beta-silicon nitride [#176], defect pair of a hafnium atom occupying a silicon lattice site and the nitrogen vacancy (Hf(Si)–V(N)), N site with 3 Si ligands, mean bond length 1.73 Å, net spin moment 0 μB when the charge is +3 and 1 μB when it is +2, metastable geometry at charge +2 by r²SCAN (remark: one charge is never the lowest (negative U); one charge would lose its carrier to a band; such values missed their lab check) → relaxation energy (charge +2, from the geometry of charge +3) 1.82 eV
C [Fd-3m], Ni on C's site, charge +1, spin 1/2, about C2v symmetry, nucleus: C with 4 C at 1.53 to 1.55 Å, 3.84 Å from the atom with the most spin, mean of 4 alike by PBEsol on HSE06 geometries → isotropic ¹³C hyperfine coupling a 10.1 MHz, axial ¹³C hyperfine coupling b (A∥ = a + 2b) 2.03 MHz, net spin on the atom (in its Voronoi cell) 0.014 electrons
amorphous InGaO_x (In/Ga = 1/5), O atom (bonded to 1 In and 2 Ga at 1.85 to 2.33 Å), melt-quench model no. 7, without defects by LAK on r2SCAN geometries (remark: such values missed their lab check; a learned potential made the glass) → quadrupole coupling C_Q of ¹⁷O 5.38 MHz
α-cristobalite SiO2(101) with 4.9 single silanols per nm², band of the O-H stretch of weakly hydrogen-bonded OH bonded to Si (the lower in wavenumber of 2 such; 2 modes per cell) at the reacting site before the step O-H* + HfBr4 → O-HfBr3* + HBr, 1.6 nm² cell by rev-vdW-DF2 → mean length of the stretching bonds 0.981 Å
germanium, gallium-vacancy complex (Ga(Ge)–V(Ge)), at the measured lattice, charge -2, spin 1/2, about Cs symmetry, nucleus: Ga with 3 Ge at 2.43 Å, part of the defect, 3.73 Å from the atom with the most spin by r2SCAN on HSE06 geometries (remark: probably depends on the cell's size; sensitive to the k-mesh) → net spin on the atom (in its Voronoi cell) 0.001 electrons
tetragonal Al₃Hf [#139], free-standing [001] nanowire (d = 0.77 nm), Al3Ti-type (D022), 24 atoms per axial period, composition Al₁₈Hf₆ by r²SCAN (remark: not checked against measurements; partly reconstructed from the ideal cut; magnetic here, unlike the bulk, perhaps spuriously) → excess energy over the bulk crystal (0 K) 1.085 eV/atom, excess energy per nominal surface area (0 K) 1.96 J/m²
lone Ti adatom at a step of Ag(100) whose edge runs along a close-packed row by transition-state theory on RPBE with r2SCAN+rVV10's prefactor (remark: the same calculation in r2SCAN+rVV10 missed its lab check on barriers; the adatom is metastable, as it's lower once it enters or rearranges the surface) → rate per path of hopping on the terrace (25 °C) 3000 s⁻¹, rate per path of hopping on the terrace (100 °C) 210000 s⁻¹, rate per path of hopping on the terrace (250 °C) 2.6e+07 s⁻¹, rate per path of hopping on the terrace (400 °C) 3.8e+08 s⁻¹
the gas-phase ligand exchange Sn(N(CH3)2)4 + Al(CH3)3 → Sn(N(CH3)2)3(CH3) + Al(N(CH3)2)(CH3)2 by transition-state theory with Eckart tunneling on PBE0-D3(BJ)//ωB97X-D3(BJ) (remark: not checked against measurements; overstated, as the saddle lies below the reactants) → log10 of the rate constant in cm³ molecule⁻¹ s⁻¹ (100 °C, high-pressure limit) -9.9, log10 of the rate constant in cm³ molecule⁻¹ s⁻¹ (200 °C, high-pressure limit) -10.9, log10 of the rate constant in cm³ molecule⁻¹ s⁻¹ (300 °C, high-pressure limit) -11.7, log10 of the rate constant in cm³ molecule⁻¹ s⁻¹ (400 °C, high-pressure limit) -12.2
Hf_Zn near the a-HfO₂/a-InGaZn₄O₇ interface, distance to interface 1 = 2.1 Å, in a-InGaZn₄O₇, O coordination number 4 by r²SCAN (remark: one site in one model; shallow levels aren't counted) → stable charge across the gap of amorphous InGaZn4O7 2 e
baddeleyite (zirconia), defect pair of a lanthanum atom occupying a zirconium lattice site and hydrogen in an interstitial position (La(Zr)–Hᵢ), charge -1, spin 1/2, about C1 symmetry, nucleus: Zr with 7 O at 2.09 to 2.27 Å, 3.32 Å from the atom with the most spin by r2SCAN on HSE06 geometries (remark: hardly checked against measurements for such a metal; this charge is never the stable one; much of the isotropic part may be the PAW potential's error; the isotropic part is numerically unsure by about 3 MHz; the orbital term is left out, and may be large; the isotropic part lacks core polarization; in a test radical the isotropic part was over 25% off the all-electron value) → isotropic ⁹¹Zr hyperfine coupling a 21.8 MHz
hydroxylated monoclinic HfO2(-111), with 2.3 terminal OH and 2.3 bridging OH per nm², surface O atom (bonded to H and Hf, and to Si of the adsorbate; 0.2 Å above the adsorbate-free surface's top heavy atom) beside intact adsorbed SiMe2Cl2, coverage 0.76 per nm² by PBEsol ΔSCF on r2SCAN+rVV10 geometries (remark: its lab check passed, but had no case like this; partly dissociated, with a bond stretched by over 18%; at best metastable, as a reacted form is lower) → core-level O 1s binding energy (from the vacuum level of the adsorbate-free surface, calibrated to one measured line) 537.93 eV, core-level O 1s binding-energy shift (relative to the substrate's own line) 2.58 eV
adsorbate-free Ru(0001) surface, ordered monolayer of the alcohol C10H5F17O (R-OH → RO* + ½ H2, R = 1H,1H,2H,2H-perfluorodecyl), coverage 2.65 molecules nm⁻², 1 per surface cell by BEEF-vdW on rev-vdW-DF2 geometries (remark: not checked against measurements) → reaction energy per molecule (from the uncoated surface and the gas, negative if favourable) -1.35 eV, work function of the uncoated surface 5.24 eV
outward migration of atomic hydrogen at the aluminum-terminated (100) surface of NiAl, H overlayer of 10.6 nm⁻² (7/cell), least-bound adatom moving from its lowest-energy site at 2.15–4.3 Å depth to its lowest-energy site at ≤ 2.15 Å, the rest remaining on the surface, no tunnelling correction by rev-vdW-DF2 + harmonic transition-state theory (remark: not checked against measurements) → log10 of the rate constant in s⁻¹ (200 °C) 7.2, log10 of the rate constant in s⁻¹ (300 °C) 8.2, log10 of the rate constant in s⁻¹ (400 °C) 8.9
CO adsorbed on the clean RuO₂(110) surface, 0.85 intact molecules per nm² by r2SCAN+rVV10 (remark: the slab's magnetism is unchecked; the slab's magnetism is probably much exaggerated) → shortest bond from adsorbate C to surface Ru 1.88 Å, largest change in C-O bond length on adsorption 0.015 Å
hexagonal gallium nitride [#186], (101̄0) cleavage with Li occupying interstitial sites on the fracture plane, WZ phase, Li coverage of the plane 1.51 nm⁻² = 1 per 4 primitive surface cells, cell charge q = 0, interlayer distance at the cut 1.84 Å, both surfaces Ga–N terminated by r²SCAN → rigid separation energy (rigidly separated, far apart) 4.173 J/m²
amorphous In-Ga-Zn oxide (In:Ga:Zn = 1:1:2), Zn atom (bonded to 4 O; 3.97 Å from the defect) at interstitial H (charge -1; as a hydroxyl; nearest metals Zn at 2.5 Å, Ga at 2.5 Å, Zn at 2.6 Å, Ga at 2.7 Å and Zn at 2.8 Å) by HSE06 on r2SCAN geometries (remark: such values missed their lab check; a learned potential made the glass; metals trap two of the electrons, and in HSE06 such forms are almost never as stable as charge +1; includes a lasting rearrangement of the glass) → quadrupole coupling C_Q of ⁶⁷Zn 13.1 MHz
amorphous In-Ga-Zn oxide (In:Ga:Zn = 3:1:1), nearest metal to an H on metal at an O vacancy holding two H (charge 0) by HSE06 on r2SCAN geometries (remark: such values missed their lab check; a learned potential made the glass; some sites aren't minima in HSE06; some sites include a lasting rearrangement of the glass) → size of the quadrupole coupling C_Q of ⁶⁷Zn (mean over 7 sites where that is Zn) 16.4 MHz, size of the quadrupole coupling C_Q of ⁶⁷Zn (lowest of 7 sites where that is Zn) 9.8 MHz, size of the quadrupole coupling C_Q of ⁶⁷Zn (highest of 7 sites where that is Zn) 21.8 MHz, scatter (1σ) of the size of the quadrupole coupling C_Q of ⁶⁷Zn (over 7 sites where that is Zn) 4.8 MHz
monoclinic cobalt monogermanide, single-crystalline, (111) top surface, in-plane current with I ⟂ [11̄0], specularity parameter p = 0 at all surfaces by r2SCAN + a Boltzmann size-effect model (remark: not checked against measurements; its bulk resistivity comes from a calculation that missed its lab check) → square-wire resistivity at 295 K (5 nm wide) 59.0 μΩ cm, square-wire resistivity at 295 K (10 nm wide) 42.4 μΩ cm, square-wire resistivity at 295 K (20 nm wide) 34.1 μΩ cm
OH/H-terminated Si(100)-(2×1) (one of each per dimer, all OH on the same side of the dimer row), reaction O-H* + O-SiH(NMe2)2* → (O)2SiH(NMe2)* + HNMe2 (later ligand exchange; following O-H* + SiH(NMe2)3 → O-SiH(NMe2)2* + HNMe2; the grafted Si is bonded to one O of the surface), in-plane supercell area of 1.18 nm² by r2SCAN+rVV10 (remark: may be largely strain) → change in the cell's outward dipole (after the step, with any gaseous product gone, from the surface before the step) -0.19 e Å
one additional Cl atom incorporated in an amorphous Mo₂C matrix, in one cell, at the highest saddle of the easiest endless path, with nearby atoms Mo 2.25, Mo 2.30, Mo 2.32, Mo 2.38, C 2.56, Mo 2.72, Mo 2.86 Å away, without zero-point energy by PBEsol on rescaled r2SCAN geometries (remark: not checked against measurements; the glass itself settled at a site, which makes this unsure; a most stable site has a host atom moved to another place, and a lower one may have been missed; for H in metallic glasses such barriers are mostly above the measured ones; a learned potential made the glass) → activation energy of diffusion 2.69 eV
amorphous InGaO_x (In/Ga = 2/1), In atom (bonded to 5 O and 1 H; to 6 O without the defect; 2.30 Å from the defect) at an O vacancy holding one H (charge +1; as H on metal; the missing O was bonded to 4 In; nearest metals In at 2.0 Å, In at 2.2 Å, In at 2.3 Å, In at 2.6 Å and In at 3.6 Å) by HSE06 on r2SCAN geometries (remark: such values missed their lab check, which had only other elements; a learned potential made the glass) → quadrupole coupling C_Q of ¹¹⁵In 166 MHz
the reaction N2H4* → NH2NH* + H* on Ir(111) precovered with 2.9 PF3 per nm², 1.03 nm² cell by rev-vdW-DF2 → N-H distance in the transition state (breaking bond) 1.49 Å, magnitude of the transition state's imaginary frequency (rigid slab) 1038 cm-1, net Bader charge on the adsorbate in the transition state 0.09 e, zero-point correction to the forward barrier -0.20 eV
aluminum nitride, platinum atom occupying an aluminum lattice site (Pt(Al)), charge -2, spin 1/2, about C1 symmetry, nucleus: Al with 4 N at 1.80 to 1.91 Å, 3.0 Å from the atom with the most spin by HSE → quadrupole coupling eQVzz/h of ²⁷Al -6.83 MHz, field-gradient asymmetry η 0.33, net spin on the atom (in its Voronoi cell) 0.011 electrons, net s spin on the atom (in its PAW sphere) 0.002 electrons, net p spin on the atom (in its PAW sphere) 0.002 electrons, net d spin on the atom (in its PAW sphere) 0.003 electrons
non-crystalline InGaZnO₄ formed by cooling at 270 kelvin per picosecond, O atom (bonded to 3 In and 1 Ga; 3.03 Å from the defect) at an O vacancy with one H 4.0 Å away (charge -1; as H on metal; the missing O was bonded to 2 In and 1 Ga; the metals nearest to the vacant site are Zn at 1.7 Å, In at 2.0 Å, In at 2.5 Å, Zn at 3.0 Å and Ga at 3.5 Å) by r²SCAN (remark: not checked against measurements; a learned potential made the glass; it may ionize in a larger cell; metals trap two of the electrons, and in HSE06 such forms are almost never as stable as charge +1; without the cell's charged background, about 0.2 eV higher per unit of positive charge; with the core hole its sign may differ) → initial-state O 1s binding-energy shift (relative to its element's mean in the defect-free film) 0.08 eV, initial-state O 1s binding-energy shift (relative to the same atom without the defect) -0.29 eV
formation of Rh(CH₃C(O)CHC(CH₂)O)(acac)2* + OH* from Rh(acac)3* + O* over Rh(100), acac: acetylacetonate by rev-vdW-DF2 (remark: this method missed its lab check) → activation barrier from the separately adsorbed reactants 0.86 eV
cubic dysprosium oxide [#206], scandium atom occupying a dysprosium lattice site (Sc(Dy)), substitutional site 8a, coordination number 6 with O ligands, mean bond length at the site 2.28 Å by r2SCAN with HSE06 band edges (remark: a further charge may be stable) → only stable charge 0.00 e
hexagonal lanthanum oxide [#164], defect pair of a zirconium atom occupying a lanthanum lattice site and hydrogen in an interstitial position (Zr(La)–Hᵢ), charge -2, atom: O with 5 La at 2.47 to 2.80 Å, 3.4 Å from the defect by HSE06 ΔSCF on r2SCAN geometries (remark: such values missed their lab check) → core-level O 1s binding-energy shift (relative to the same site in the perfect crystal) -0.43 eV, core-level O 1s binding-energy shift (relative to the mean over O's sites in the perfect crystal) -0.69 eV
α-alumina [#167], defect pair of a fluorine atom occupying an oxygen lattice site and a lanthanum atom occupying an aluminum lattice site (F(O)–La(Al)), charge +1, atom: Al with 5 O at 1.80 to 1.95 Å and 1 F at 2.00 Å, 2.0 Å from the defect by r²SCAN → Bader charge of Al (ground state) 2.51 e, change in the Bader charge of Al (from the perfect crystal) 0.00 e
Ga on Si's site near the interface of amorphous SiO2 on amorphous InGaZnO4, 1.9 Å into the amorphous SiO2 from interface 1, at a site bonded to 4 O, Fermi level at the VBM of amorphous InGaZnO4, against α-Ga and Si by r²SCAN (remark: one site in one model; not checked against measurements) → formation energy (charge 0) 5.49 eV, formation energy (charge -1) 6.17 eV
wurtzite beryllium oxide [#186], arsenic in an interstitial position (Asᵢ), q = +3, w/o free-carrier scattering, directional avg. by r2SCAN + T-matrix and Boltzmann transport (remark: this method missed its lab check on dopants that give free carriers; the defect's scattering is probably a little low) → threshold defect concentration (lowering the lattice thermal conductivity at 300 K by 10%) 2.6e+18 cm⁻³, threshold defect concentration (lowering the lattice thermal conductivity at 300 K by 50%) 2.8e+19 cm⁻³
Mo(110)-(2×1)-O surface, 0.5 ML O in threefold hollows, band of the antisymmetric Mo-N stretch of NH bonded to two Mo and N (mixed with the skeletal bend at NH bonded to two Mo and N; one mode per cell) at the reacting site after the step N2H4 → NHNH2* + H* (N2H4 dissociates at a bond to H), in-plane cell area of 1.1 nm² by r2SCAN+rVV10 (remark: the product may have lower forms) → mean length of the stretching bonds 2.144 Å, Cartesian force constant between the bond's two atoms (along the bond) 8.7 eV/Å², share of the named motion in the band 53 %
Mg_Al near the a-Al₂O₃/a-InGaZnO₄ interface, distance to interface 2 = 0.5 Å, in a-Al₂O₃, O coordination number 4 by HISS (remark: one site in one model; involves a charge at which the stack's own anions bond to each other; the same calculation in HSE06 missed its lab check) → transition level above valence band of amorphous InGaZnO4 (+1/-1) 1.67 eV